Relaxed structures from a DFT study of a Si vacancy near the interface of SiO2 on Si(111)

They can include metastable forms and reference structures, such as a clean host or a free molecule. Learned potentials proposed many of the starting structures, and made any amorphous part.

A periodic cell (H6O85Si181, charge +1, net moment 1 μB), relaxed in r2SCAN:
272
Lattice="11.5491 0 0 0 13.3358 0 -0.2515 0.7446 30.4363" pbc="T T T"
Si 7.57 0.181 0.638
Si 9.5 3.605 0.565
Si 11.405 0.266 0.695
Si 0.004 6.876 0.717
Si 3.719 6.91 0.725
Si 9.557 10.242 0.655
Si 1.821 10.269 0.725
Si 5.575 10.323 0.673
Si 3.742 0.372 0.804
Si 1.914 3.43 0.763
Si 7.581 6.823 0.833
Si 5.588 3.552 0.887
Si 7.557 9.144 1.325
Si 7.597 2.439 1.391
Si 11.417 2.483 1.46
Si 1.866 5.7 1.491
Si 9.58 5.789 1.475
Si 3.724 9.136 1.502
Si 11.461 9.116 1.469
Si 1.81 12.511 1.457
Si 5.638 12.506 1.508
Si 9.503 12.453 1.461
Si 5.621 5.791 1.579
Si 3.728 2.452 1.845
Si 7.584 9.133 3.73
Si 7.577 2.456 3.781
Si 11.436 2.47 3.846
Si 9.562 5.781 3.828
Si 3.749 9.134 3.85
Si 11.447 9.105 3.819
Si 1.808 12.486 3.838
Si 9.504 12.45 3.811
Si 1.846 5.756 3.851
Si 5.649 5.793 3.91
Si 5.652 12.478 3.858
Si 3.675 2.429 4.152
Si 9.513 1.341 4.592
Si 7.619 4.677 4.593
Si 1.828 8.004 4.607
Si 5.684 8.035 4.625
Si 9.504 8.022 4.58
Si 7.583 11.338 4.591
Si 11.438 11.349 4.588
Si 3.728 11.362 4.636
Si 5.684 1.345 4.684
Si 3.743 4.691 4.744
Si 11.464 4.68 4.653
Si 1.687 1.285 4.854
Si 9.408 1.415 6.916
Si 7.628 4.676 6.947
Si 9.532 8.021 6.947
Si 7.603 11.345 6.949
Si 11.436 11.294 6.919
Si 5.671 1.369 7.016
Si -0.058 4.701 6.997
Si 1.833 8.035 6.958
Si 5.699 8.028 6.979
Si 3.756 11.367 6.993
Si 3.753 4.7 7.063
Si 1.632 1.248 7.302
Si 3.737 0.239 7.829
Si 7.61 0.22 7.78
Si 1.827 3.558 7.834
Si 5.717 3.593 7.78
Si 9.578 3.585 7.773
Si 3.766 6.943 7.789
Si 7.627 6.908 7.772
Si 11.47 6.936 7.764
Si 1.826 10.269 7.761
Si 5.693 10.252 7.777
Si 9.529 10.252 7.761
Si 0.107 0.359 9.863
Si 7.69 0.262 10.117
Si 5.761 3.616 10.12
Si 9.583 3.616 10.114
Si -0.037 6.953 10.121
Si 3.81 6.959 10.13
Si 7.654 6.951 10.135
Si 1.856 10.262 10.108
Si 5.734 10.282 10.131
Si 9.592 10.292 10.114
Si 3.86 0.273 10.177
Si 1.895 3.65 10.165
Si -0.031 2.505 10.849
Si 1.896 12.495 10.843
Si 9.679 12.553 10.796
Si 3.835 2.533 10.903
Si 7.678 2.482 10.891
Si 5.722 5.831 10.92
Si 9.591 5.846 10.891
Si 1.895 5.863 10.936
Si -0.062 9.161 10.945
Si 3.796 9.18 10.886
Si 7.669 9.189 10.915
Si 5.782 12.489 10.949
Si -0.043 2.485 13.208
Si 7.697 2.477 13.237
Si 3.855 2.56 13.247
Si 9.612 5.846 13.236
Si 3.79 9.171 13.223
Si 1.857 12.473 13.207
Si 9.591 12.529 13.233
Si 1.908 5.839 13.291
Si 5.719 5.815 13.279
Si -0.07 9.148 13.321
Si 7.676 9.184 13.274
Si 5.752 12.501 13.305
Si 1.923 1.388 13.842
Si 7.694 4.711 13.941
Si 5.728 8.066 13.948
Si 5.753 1.417 14.028
Si -0.024 4.71 14.012
Si 3.8 11.379 14.014
Si 9.612 1.399 14.098
Si 9.542 8.027 14.135
Si 1.893 8.058 14.065
Si -0.082 11.392 14.05
Si 7.661 11.386 14.143
Si 3.8 4.746 14.196
Si 1.955 1.358 16.127
Si 7.721 4.671 16.254
Si 5.718 8.054 16.262
Si 5.744 1.425 16.37
Si 0.005 4.72 16.365
Si 1.904 8.055 16.418
Si 3.759 11.362 16.367
Si 11.395 11.38 16.412
Si 9.634 1.419 16.498
Si 9.502 7.957 16.531
Si 3.798 4.745 16.642
Si 7.59 11.353 16.582
Si 3.825 13.599 17.033
Si 1.784 10.295 17.1
Si 0.092 13.634 17.063
Si 1.836 3.463 17.156
Si 5.828 3.653 17.163
Si 9.643 3.69 17.242
Si 7.471 6.803 17.163
Si -0.015 6.936 17.169
Si 7.638 13.658 17.169
Si 3.876 7.064 17.308
Si 5.586 10.17 17.26
Si 9.515 10.176 17.306
H 3.772 13.635 18.513
O 0.559 0.466 18.645
O 1.535 3.007 18.729
O 6.928 6.484 18.711
O 1.649 10.349 18.731
O 7.452 0.544 18.792
O 6.179 3.882 18.767
O 9.758 3.917 18.881
O 4.162 7.455 18.908
O 5.279 9.863 18.875
O 9.567 9.961 18.952
Si 0.197 6.834 19.503
Si 1.206 1.646 19.553
Si 6.584 5.186 19.656
Si 4.566 8.744 19.847
H 1.242 5.853 19.875
O 10.283 6.288 20.041
O 0.629 8.302 20.1
O 7.976 11.678 20.074
Si 9.549 4.837 20.217
Si 1.634 9.587 20.151
Si 8.04 13.286 20.162
O 2.547 1.105 20.269
Si 8.914 10.396 20.369
O 9.556 13.787 20.354
O 7.955 4.927 20.467
O 3.168 9.222 20.504
O 0.131 1.929 20.718
O 5.322 5.381 20.663
O 5.555 8.492 21.124
O 8.011 9.247 21.054
O 1.135 10.656 21.243
Si 10.652 0.908 21.443
O 10.066 10.76 21.418
O 7.205 13.807 21.406
O 4.773 1.409 21.546
O 10.163 4.179 21.538
Si 3.175 1.476 21.704
O -0.118 12.925 21.947
Si 6.73 9.165 22.044
Si -0.105 11.312 22.025
O 2.714 2.97 22.142
Si 5.191 5.516 22.273
Si 6.033 0.885 22.396
O 1.384 6.806 22.58
O 6.315 10.634 22.585
O 10.023 1.792 22.653
O 6.641 6.096 22.672
O 3.939 6.45 22.743
Si 10.439 3.355 22.887
O 2.656 13.781 22.851
H 0.589 7.193 22.954
O 5.115 4.107 23.065
O 0.428 3.438 23.282
O 5.571 12.983 23.297
O 6.604 2.01 23.39
O 7.106 8.41 23.45
Si 1.997 3.395 23.54
Si 2.556 6.346 23.605
O -0.01 10.854 23.558
Si 6.036 11.565 23.872
Si 7.019 6.895 24.009
Si 5.981 3.278 24.146
O 9.679 4.017 24.134
O 2.467 4.815 24.087
Si 2.274 0.707 24.412
O 8.413 6.333 24.644
O 2.36 2.297 24.67
O 0.751 13.608 24.678
O 7.204 4.068 24.816
O 4.816 11.038 24.786
O 7.329 11.74 24.846
O 2.29 10.867 24.938
H 9.856 13.086 24.873
O 5.78 6.615 25.044
O 2.374 7.168 25.001
Si 0.706 10.584 24.968
Si 8.628 4.765 25.073
O 0.556 9.023 25.304
O 5.006 2.858 25.365
O 3.306 13.237 25.359
Si 3.541 11.648 25.57
Si 11.105 13.065 25.629
Si 1.46 7.939 26.087
O 0.011 11.556 26.058
Si 7.529 11.96 26.44
O 9.069 4.646 26.628
Si 5.715 6.267 26.63
O 7.505 13.527 26.833
Si 5.073 3.253 26.93
O 8.931 11.277 26.889
O 10.937 13.975 26.946
O 5.783 4.708 27.045
O 0.339 7.116 26.95
O 7.021 7.038 27.149
O 2.453 8.597 27.191
O 3.753 11.42 27.163
O 4.344 6.799 27.265
O 6.359 11.229 27.256
O 3.62 3.313 27.613
O 5.904 2.123 27.722
O 8.476 2.393 27.824
O 10.922 3.155 27.821
O 10.624 9.357 27.801
O 1.553 1.76 27.947
Si 9.402 3.7 27.898
Si 7.285 1.335 27.951
Si -0.049 1.657 28.047
Si 3.739 8.075 28.023
Si 5.007 10.822 27.996
O 9.457 7.033 28.089
Si 10.898 7.766 28.064
O 4.876 9.215 28.069
Si 9.303 10.26 28.086
Si 7.959 7.612 28.292
O 8.064 9.225 28.281
Si 2.676 2.627 28.714
O 9.196 4.42 29.345
O 7.282 14.04 29.441
O 11.061 1.071 29.492
O 0.004 7.579 29.527
O 3.341 7.654 29.524
O 9.464 11.108 29.452
O 5.055 11.371 29.51
O 1.97 3.798 29.613
O 3.502 1.578 29.651
O 7.259 7.181 29.671
H 1.588 11.003 29.669
H 5.111 4.268 29.85

A periodic cell (H6O85Si181, charge +1, net moment 1 μB), relaxed in r2SCAN:
272
Lattice="11.5491 0 0 0 13.3358 0 -0.2515 0.7446 30.4363" pbc="T T T"
Si 9.547 3.645 0.548
Si 7.618 0.213 0.643
Si 11.441 0.298 0.686
Si 1.958 3.469 0.735
Si 0.034 6.936 0.75
Si 3.755 6.946 0.727
Si 1.848 10.293 0.724
Si 9.589 10.278 0.668
Si 5.604 10.356 0.675
Si 3.779 0.406 0.781
Si 5.683 3.611 0.819
Si 7.615 6.872 0.832
Si 7.589 9.187 1.333
Si 7.661 2.473 1.393
Si 11.459 2.524 1.43
Si 1.846 12.536 1.439
Si 1.897 5.738 1.483
Si 9.611 5.83 1.472
Si 3.754 9.168 1.507
Si 11.49 9.178 1.528
Si 5.675 12.542 1.498
Si 9.548 12.487 1.477
Si 5.663 5.83 1.57
Si 3.824 2.519 1.749
Si 7.617 9.175 3.738
Si 7.651 2.488 3.789
Si 11.48 2.516 3.808
Si 1.876 5.798 3.845
Si 9.595 5.827 3.826
Si 1.847 12.514 3.817
Si 9.549 12.49 3.832
Si 5.691 5.836 3.9
Si 3.778 9.166 3.853
Si 11.477 9.192 3.89
Si 5.691 12.511 3.851
Si 3.798 2.51 4.039
Si 9.585 1.37 4.623
Si 7.654 4.713 4.591
Si 11.494 4.715 4.64
Si 1.852 8.044 4.618
Si 5.716 8.072 4.623
Si 9.534 8.067 4.597
Si 3.762 11.395 4.629
Si 7.619 11.376 4.601
Si 1.825 1.377 4.655
Si 5.749 1.378 4.668
Si 3.785 4.742 4.723
Si 11.477 11.452 4.702
Si 7.653 4.694 6.946
Si 1.872 1.388 6.996
Si 5.734 1.389 7.004
Si 9.51 1.385 6.974
Si -0.046 4.717 6.984
Si 3.788 4.75 7.043
Si 1.837 8.066 6.967
Si 5.72 8.053 6.978
Si 9.549 8.053 6.963
Si 3.768 11.378 6.987
Si 7.618 11.362 6.963
Si 11.442 11.477 7.092
Si 7.657 0.23 7.791
Si 3.788 0.257 7.784
Si 1.866 3.6 7.783
Si 5.735 3.612 7.772
Si 9.595 3.586 7.769
Si 7.64 6.923 7.777
Si 11.478 6.947 7.765
Si 3.783 6.98 7.785
Si 1.824 10.303 7.779
Si 5.702 10.267 7.78
Si 9.545 10.283 7.792
Si 11.414 13.493 10.023
Si 3.776 0.255 10.143
Si 1.853 3.575 10.122
Si 5.731 3.586 10.113
Si 9.546 3.59 10.108
Si -0.063 6.92 10.122
Si 3.78 6.915 10.126
Si 7.619 6.912 10.14
Si 1.836 10.212 10.121
Si 9.535 10.228 10.148
Si 5.699 10.251 10.135
Si 7.615 13.565 10.135
Si 11.457 2.418 10.792
Si 1.823 12.443 10.826
Si 3.798 2.5 10.889
Si 7.642 2.451 10.895
Si 1.857 5.797 10.915
Si 5.69 5.791 10.922
Si 9.562 5.816 10.894
Si 3.769 9.131 10.896
Si 7.616 9.136 10.935
Si 9.511 12.444 10.941
Si 5.694 12.464 10.941
Si 11.455 9.123 10.957
Si -0.088 2.429 13.174
Si 7.657 2.445 13.241
Si 3.815 2.525 13.236
Si 9.575 5.812 13.237
Si 3.757 9.13 13.231
Si 1.803 12.436 13.199
Si 1.872 5.792 13.275
Si 5.682 5.778 13.282
Si -0.105 9.107 13.332
Si 7.631 9.143 13.294
Si 5.697 12.467 13.304
Si 9.499 12.466 13.332
Si 1.88 1.351 13.826
Si 7.658 4.677 13.947
Si 5.71 1.384 14.026
Si -0.063 4.662 13.991
Si 5.688 8.023 13.968
Si 3.748 11.341 14.008
Si 9.568 1.363 14.109
Si 1.859 8.01 14.064
Si 9.505 7.99 14.146
Si 11.421 11.35 14.063
Si 3.763 4.707 14.191
Si 7.578 11.333 14.194
Si 1.916 1.325 16.113
Si 7.687 4.639 16.261
Si -0.03 4.678 16.349
Si 5.685 8.019 16.282
Si 5.705 1.393 16.369
Si 1.874 8.013 16.417
Si 3.72 11.327 16.359
Si 11.365 11.345 16.423
Si 9.601 1.387 16.507
Si 9.471 7.923 16.542
Si 3.764 4.713 16.639
Si 7.54 11.315 16.623
Si 3.784 13.564 17.022
Si 1.805 3.43 17.143
Si 1.753 10.255 17.099
Si 0.063 13.602 17.067
Si 5.792 3.621 17.166
Si 9.61 3.656 17.242
Si 7.441 6.769 17.176
Si -0.045 6.892 17.164
Si 7.6 13.63 17.176
Si 3.844 7.03 17.324
Si 5.539 10.138 17.278
Si 9.485 10.143 17.317
H 3.721 13.6 18.501
O 0.548 13.771 18.643
O 1.508 2.98 18.718
O 6.907 6.446 18.726
O 1.639 10.304 18.73
O 7.42 0.539 18.797
O 6.133 3.851 18.772
O 9.733 3.889 18.879
O 4.129 7.421 18.925
O 5.212 9.841 18.888
O 9.565 9.937 18.964
Si 1.191 1.621 19.549
Si 0.15 6.802 19.502
Si 6.553 5.147 19.666
H 1.185 5.821 19.899
Si 4.52 8.715 19.867
O 10.226 6.27 20.026
O 7.963 11.663 20.05
O 0.579 8.274 20.091
Si 9.518 4.807 20.214
Si 1.593 9.55 20.153
Si 8.025 13.27 20.155
O 2.54 1.095 20.262
O 9.542 13.77 20.339
Si 8.893 10.38 20.371
O 7.924 4.869 20.474
O 3.118 9.173 20.529
O 0.118 1.903 20.714
O 5.299 5.353 20.678
O 7.975 9.236 21.039
O 5.52 8.491 21.141
O 1.088 10.632 21.228
Si 10.632 0.89 21.436
O 10.024 10.746 21.443
O 7.202 13.773 21.414
O 4.775 1.401 21.532
O 10.161 4.166 21.529
Si 3.176 1.473 21.692
O -0.144 12.907 21.95
Si 6.705 9.167 22.045
Si -0.135 11.294 22.03
O 2.723 2.972 22.122
Si 5.18 5.511 22.288
Si 6.032 0.883 22.393
O 9.994 1.779 22.638
O 1.385 6.87 22.596
O 6.313 10.643 22.588
O 6.632 6.098 22.668
O 3.933 6.452 22.753
O 2.659 13.783 22.844
Si 10.434 3.335 22.875
H 0.601 7.27 22.979
O 5.104 4.113 23.099
O 0.427 3.381 23.258
O 5.566 12.995 23.311
O 6.614 2.022 23.363
O 7.096 8.415 23.446
Si 1.996 3.39 23.518
Si 2.546 6.361 23.61
O -0.01 10.841 23.562
Si 6.041 11.575 23.878
Si 7.024 6.898 24.001
Si 5.999 3.275 24.149
O 9.699 4.018 24.126
O 2.422 4.824 24.058
Si 2.288 0.716 24.407
O 8.427 6.338 24.616
O 2.387 2.307 24.655
O 0.762 13.625 24.677
O 7.226 4.07 24.805
O 4.828 11.043 24.797
O 7.339 11.761 24.847
O 2.3 10.88 24.933
H 9.87 13.093 24.863
O 2.386 7.157 25.023
Si 0.718 10.589 24.97
Si 8.647 4.775 25.057
O 5.8 6.622 25.051
O 0.582 9.028 25.312
O 5.05 2.829 25.379
O 3.318 13.246 25.356
Si 3.55 11.658 25.573
Si 11.116 13.077 25.624
Si 1.487 7.951 26.104
O 0.024 11.569 26.054
Si 7.543 11.998 26.439
O 9.095 4.679 26.612
Si 5.749 6.273 26.637
O 7.518 13.567 26.825
Si 5.099 3.255 26.936
O 8.947 11.327 26.898
O 10.94 13.99 26.938
O 5.809 4.711 27.037
O 0.373 7.146 26.992
O 7.065 7.032 27.15
O 2.498 8.618 27.185
O 3.761 11.432 27.167
O 4.386 6.812 27.284
O 6.372 11.275 27.259
O 3.635 3.33 27.593
O 5.915 2.138 27.762
O 8.484 2.436 27.809
O 10.936 3.175 27.809
O 10.641 9.398 27.781
O 1.562 1.78 27.918
Si 9.421 3.734 27.885
Si 7.31 1.363 27.957
Si -0.039 1.675 28.033
Si 3.779 8.098 28.024
Si 5.025 10.847 27.996
O 9.491 7.07 28.117
Si 10.925 7.817 28.086
O 4.917 9.238 28.061
Si 9.32 10.295 28.082
Si 7.986 7.642 28.29
O 8.081 9.255 28.251
Si 2.686 2.643 28.689
O 9.22 4.46 29.329
O 7.344 0.728 29.445
O 11.082 1.092 29.482
O 3.373 7.691 29.526
O 9.491 11.119 29.462
O 5.069 11.39 29.512
O 3.507 1.586 29.62
O 1.984 3.823 29.58
O 0.024 7.686 29.557
O 7.278 7.234 29.67
H 1.59 10.989 29.669
H 5.281 4.362 29.772

A periodic cell (H6O85Si181, charge +2), relaxed in r2SCAN:
272
Lattice="11.5491 0 0 0 13.3358 0 -0.2515 0.7446 30.4363" pbc="T T T"
Si 7.592 0.197 0.626
Si 9.512 3.628 0.553
Si 9.576 10.265 0.638
Si 11.423 0.287 0.695
Si 0.017 6.898 0.703
Si 3.73 6.931 0.706
Si 1.837 10.297 0.728
Si 5.595 10.341 0.655
Si 3.766 0.391 0.812
Si 1.929 3.451 0.764
Si 7.595 6.844 0.811
Si 5.603 3.582 0.872
Si 7.577 9.164 1.302
Si 7.607 2.462 1.365
Si 11.432 2.504 1.46
Si 1.879 5.722 1.474
Si 9.592 5.813 1.458
Si 11.478 9.137 1.453
Si 3.741 9.156 1.48
Si 1.83 12.541 1.47
Si 5.663 12.519 1.496
Si 9.524 12.473 1.456
Si 5.634 5.82 1.56
Si 3.748 2.473 1.843
Si 7.609 9.156 3.708
Si 7.614 2.484 3.75
Si 11.438 2.496 3.846
Si 1.862 5.781 3.831
Si 9.568 5.807 3.808
Si 3.768 9.146 3.825
Si 11.468 9.128 3.8
Si 5.689 12.492 3.842
Si 9.536 12.48 3.807
Si 5.676 5.827 3.888
Si 1.83 12.495 3.857
Si 3.74 2.469 4.155
Si 9.512 1.372 4.583
Si 7.629 4.702 4.578
Si 11.474 4.71 4.621
Si 1.845 8.022 4.588
Si 9.525 8.044 4.564
Si 5.708 8.066 4.605
Si 3.764 11.373 4.606
Si 7.617 11.355 4.577
Si 11.457 11.351 4.579
Si 5.734 1.358 4.658
Si 3.768 4.733 4.713
Si 1.75 1.342 4.784
Si 9.571 1.418 6.928
Si 7.635 4.731 6.936
Si 1.861 8.027 6.94
Si 9.556 8.047 6.932
Si -0.04 11.387 6.923
Si 7.647 11.362 6.936
Si 5.766 1.381 6.992
Si 3.807 4.717 7.031
Si 11.453 4.71 6.957
Si 5.717 8.069 6.958
Si 3.761 11.352 6.956
Si -0.033 0.294 7.67
Si 7.695 0.225 7.779
Si 5.746 3.606 7.777
Si 9.542 3.618 7.759
Si 1.838 3.752 7.828
Si -0.056 6.948 7.758
Si 3.791 6.968 7.78
Si 7.637 6.954 7.766
Si 1.844 10.243 7.755
Si 5.731 10.288 7.779
Si 9.58 10.276 7.762
Si 3.972 13.49 7.844
Si -0.016 0.282 10.058
Si 7.666 0.252 10.118
Si 1.865 3.561 10.144
Si 5.76 3.607 10.114
Si 9.564 3.611 10.103
Si -0.052 6.933 10.112
Si 3.804 6.933 10.119
Si 7.642 6.944 10.129
Si 1.849 10.236 10.104
Si 5.721 10.271 10.128
Si 9.581 10.271 10.119
Si 3.787 0.276 10.172
Si -0.083 2.484 10.893
Si 3.836 2.526 10.904
Si 7.669 2.47 10.9
Si 1.879 5.831 10.901
Si 5.716 5.817 10.922
Si 9.575 5.835 10.892
Si 3.785 9.159 10.886
Si 7.656 9.173 10.922
Si 1.859 12.453 10.882
Si 5.75 12.48 10.934
Si 9.583 12.493 10.92
Si -0.07 9.143 10.951
Si -0.064 2.482 13.238
Si 7.684 2.462 13.246
Si 9.598 5.836 13.237
Si 3.783 9.153 13.224
Si 1.848 12.447 13.231
Si 3.837 2.545 13.251
Si 1.897 5.802 13.274
Si 5.709 5.799 13.281
Si -0.083 9.129 13.326
Si 7.661 9.173 13.283
Si 5.726 12.493 13.306
Si 9.545 12.498 13.314
Si 1.905 1.372 13.848
Si 7.684 4.697 13.946
Si 5.737 1.405 14.032
Si -0.041 4.703 14.026
Si 1.884 8.033 14.047
Si 5.717 8.049 13.958
Si 3.787 11.36 14.027
Si 9.593 1.386 14.13
Si 9.528 8.014 14.143
Si -0.095 11.37 14.074
Si 3.79 4.731 14.197
Si 7.621 11.363 14.179
Si 1.943 1.346 16.132
Si 7.712 4.658 16.259
Si 5.707 8.042 16.272
Si 5.727 1.413 16.374
Si -0.006 4.716 16.375
Si 1.893 8.03 16.404
Si 3.753 11.347 16.375
Si 11.387 11.363 16.432
Si 9.619 1.407 16.524
Si 9.491 7.943 16.538
Si 3.787 4.733 16.644
Si 7.566 11.339 16.613
Si 3.811 13.585 17.039
Si 1.781 10.274 17.096
Si 0.084 13.622 17.075
Si 1.825 3.454 17.157
Si 5.818 3.641 17.165
Si 7.461 6.79 17.17
Si -0.024 6.928 17.179
Si 7.62 13.649 17.186
Si 9.635 3.68 17.253
Si 3.865 7.052 17.315
Si 5.57 10.155 17.283
Si 9.505 10.162 17.315
H 3.76 13.618 18.518
O 0.564 13.79 18.648
O 1.525 3.001 18.726
O 6.919 6.468 18.714
O 1.673 10.303 18.724
O 7.423 0.542 18.804
O 6.169 3.869 18.765
O 9.755 3.912 18.886
O 4.143 7.443 18.912
O 5.254 9.848 18.89
O 9.565 9.946 18.956
Si 0.183 6.827 19.517
Si 1.203 1.641 19.558
Si 6.574 5.169 19.662
H 1.224 5.842 19.886
Si 4.549 8.725 19.866
O 10.262 6.287 20.035
O 0.611 8.296 20.109
O 7.973 11.672 20.058
Si 9.541 4.831 20.224
Si 1.627 9.57 20.16
Si 8.033 13.28 20.166
O 2.55 1.107 20.265
O 9.549 13.785 20.337
Si 8.907 10.389 20.372
O 7.946 4.907 20.469
O 3.154 9.195 20.531
O 0.121 1.926 20.712
O 5.313 5.366 20.665
O 8.001 9.24 21.045
O 5.55 8.476 21.131
O 1.121 10.664 21.221
Si 10.64 0.907 21.435
O 10.054 10.759 21.422
O 7.212 13.791 21.422
O 4.781 1.406 21.534
O 10.168 4.184 21.542
Si 3.183 1.478 21.699
O -0.13 12.926 21.941
Si 6.726 9.157 22.045
Si -0.113 11.313 22.019
O 2.725 2.974 22.132
Si 5.19 5.51 22.277
Si 6.03 0.878 22.399
O 10.003 1.792 22.64
O 1.385 6.828 22.576
O 6.314 10.628 22.581
O 6.643 6.093 22.663
O 3.939 6.447 22.738
O 2.66 13.784 22.843
Si 10.442 3.347 22.885
H 0.596 7.221 22.955
O 5.117 4.105 23.075
O 0.433 3.403 23.27
O 5.556 12.975 23.29
O 6.596 1.999 23.398
O 7.112 8.406 23.447
Si 2.003 3.393 23.53
O -0.004 10.855 23.55
Si 2.554 6.352 23.598
Si 6.035 11.561 23.867
Si 7.026 6.889 24.001
O 9.698 4.014 24.139
O 2.448 4.821 24.073
Si 5.987 3.275 24.152
Si 2.286 0.712 24.406
O 8.421 6.328 24.634
O 2.38 2.301 24.663
O 0.761 13.617 24.675
O 7.219 4.059 24.811
O 4.823 11.03 24.789
O 7.332 11.751 24.835
O 2.295 10.871 24.93
H 9.865 13.106 24.88
O 5.788 6.606 25.035
O 2.384 7.172 24.996
Si 0.712 10.588 24.96
Si 8.639 4.763 25.067
O 0.562 9.027 25.296
O 5.019 2.868 25.381
O 3.317 13.239 25.351
Si 3.546 11.65 25.564
Si 11.118 13.074 25.628
Si 1.471 7.947 26.077
O 0.017 11.56 26.05
Si 7.537 11.971 26.427
O 9.078 4.651 26.625
Si 5.73 6.28 26.624
O 7.513 13.539 26.824
Si 5.098 3.271 26.941
O 0.352 7.125 26.946
O 8.939 11.29 26.878
O 10.963 13.976 26.954
O 5.811 4.725 27.055
O 7.029 7.073 27.132
O 2.465 8.61 27.178
O 6.369 11.238 27.247
O 3.757 11.425 27.159
O 4.358 6.81 27.258
O 3.647 3.337 27.631
O 5.929 2.143 27.738
O 8.506 2.394 27.835
O 10.947 3.166 27.813
O 10.637 9.372 27.793
Si 7.306 1.344 27.946
O 1.579 1.774 27.946
Si 9.425 3.707 27.889
Si -0.023 1.668 28.042
Si 10.909 7.779 28.05
Si 3.749 8.088 28.009
Si 5.016 10.833 27.985
O 9.466 7.049 28.076
O 4.886 9.228 28.076
Si 9.318 10.278 28.075
Si 7.97 7.633 28.278
O 8.08 9.245 28.292
Si 2.696 2.643 28.717
O 9.228 4.433 29.338
O 9.488 11.134 29.439
O 7.305 14.039 29.435
O 11.094 1.093 29.496
O 0.013 7.594 29.517
O 3.343 7.662 29.51
O 5.069 11.393 29.498
O 1.985 3.809 29.62
O 3.519 1.597 29.662
O 7.27 7.19 29.656
H 1.604 11.072 29.671
H 5.089 4.302 29.841
